Simulation summary

Q: What does r2SCAN+rVV10 give for a Cl atom (in Cl3Ti; bonded to Ti; accepting an H bond from S; one of 3 alike) of the adsorbed product of the step S-H* + TiCl4 → S-TiCl3* + HCl on Ge(100)(2×1) with 0.5 ML SH and 0.5 ML H paired on each dimer, with SH confined to one side of the row (coverage = 0.78/nm2) (remark: the product may have lower forms)?
A: The bond distance R(Cl–Ti) is 2.21 angstrom, the H···A contact length of the accepted hydrogen bond (D = S) is 2.59 angstrom and the z − z(top heavy atom of the adsorbate-free surface) is 1.2 angstrom.

Task: estimate the r2SCAN-D4//ωB97X-D3(BJ) result for the reactant complex of the gas-phase oxidative addition Ir(C2H4)Cp + HBr → IrH(C2H4)CpBr (singlet state) (remark: not checked against measurements).
Answer: enthalpy change from the free reactants at 298 K -58.9 kJ/mol

Q: What does r2SCAN+rVV10 give for the band of the Si-O stretch of O bonded to La and Si (the lower in wavenumber of 2 such; one mode per cell) at the reacting site after the step La-O-H* + Hf(NMe2)4 → La-O-Hf(NMe2)3* + HNMe2 (earlier: LaCp3 binds at O-H and loses Cp as CpH, then H2O replaces the grafted group's Cp with OH, releasing CpH (twice)) on α-cristobalite SiO2(101) surface with 4.9 single silanol groups per nm² (1.6 nm² supercell) (remark: other bonds also changed, which the equation doesn't show; the product may have lower forms)?
A: The d_avg of the bonds involved in the stretching mode is 1.590 angstrom and the Cartesian spring constant between the bonded atoms along the internuclear axis is 30.9 eV/Å².

Task: estimate the transition-state theory on r2SCAN+rVV10 with PBEsol's prefactor result for an isolated Cu adatom at a close-packed step edge of Pd(100) (remark: this method missed its lab check on barriers; the slab's magnetism may be an artefact).
Answer: terrace diffusion hop rate per path at 25 °C 0.91 s⁻¹, terrace diffusion hop rate per path at 100 °C 310 s⁻¹, terrace diffusion hop rate per path at 250 °C 240000 s⁻¹ and terrace diffusion hop rate per path at 400 °C 9.8e+06 s⁻¹

Q: What does rev-vdW-DF2 give for an ordered monolayer of the amine C10H6F17N (R-NH2 → RNH2*, R = 1H,1H,2H,2H-perfluorodecyl) on clean β-Ga2O3(010) (packing density 1.46 molecules/nm², 1 per supercell) (remark: this kind of calculation missed its lab check; such tilts were far too large)?
A: The tilt angle of the tails relative to the surface normal is 75 °.

Q: What does r2SCAN+rVV10 give for the etch step (*N)SiF3 + Cl(g) → *N• + SiClF3(g) (Cl• breaking the last Si-N back bond, from the Si side; once the site has reacted with 2 HF) on β-Si3N4(0001) with 6.0 F and 6.0 NH per nm² (1.50 nm² cell) (remark: without the halogen atom's spin-orbit coupling)?
A: The zero-point correction to the apparent activation barrier, measured from the separated reactants is -0.02 eV, the zero-point correction to the adsorption energy before reaction is 0.02 eV and the reaction ZPE change, ΔZPE_rxn (separated products minus separated reactants) is -0.03 eV.

Task: estimate the r2SCAN ΔSCF result for a random atom in a-InGaZnO (In:Ga:Zn = 5:1:6) (undefected) (remark: not checked against measurements; a learned potential made the glass).
Answer: In 3d BE shift vs. the defect-free film's In mean (average of 14 sites) -0.06 eV, In 3d core-level shift (CLS) from the mean In 3d BE of the defect-free film, minimum across 14 sites -0.38 eV, In 3d binding energy minus its mean over In atoms in the defect-free film, highest of 14 sites 0.16 eV, In 3d ΔBE spread (1σ over 14 sites) 0.17 eV, mean shift in In 3d core-electron binding energy (ΔCEBE) across the 6 sites whose first coordination shell is 5 O, measured from the In average in the defect-free film -0.05 eV and mean shift in In 3d core-electron binding energy (ΔCEBE) across the 8 sites whose first coordination shell is 6 O, measured from the In average in the defect-free film -0.08 eV

Q: What does PBEsol on HSE06 geometries give for a defect pair of the hydrogen interstitial and calcium at the yttrium position in cubic yttrium oxide (charge -1, spin 1/2, on the Y site with 6 O at a mean 2.28 Å, about C1 symmetry, nucleus: O with 1 H at 2.09 Å, 3 Y at 2.24 to 2.32 Å and 1 Ca at 2.38 Å, 2.09 Å from the atom with the most spin) (remark: this charge is never the stable one)?
A: The isotropic ¹⁷O hyperfine constant A_iso is -34.9 MHz, the ¹⁷O anisotropic HFCC A_aniso (A∥ = A_iso + 2A_aniso) is -29.9 MHz, the CQ(¹⁷O) is -2.84 MHz and the Voronoi atomic spin population ρ is 0.194 electrons.